{"formula": "NNb", "sg": "P-6m2", "case": "silicon diffusing interstitially", "xc": "r²SCAN", "QTAIM charge of Si in the ground-state configuration [e]": 1.49, "μ(Si) in the lowest-energy state [μ_B]": 0.0, "defect-induced volume change upon relaxation, lowest-energy state [Å^3]": 14.9, "shortest Si-N distance in the lowest-energy state [Å]": 1.77}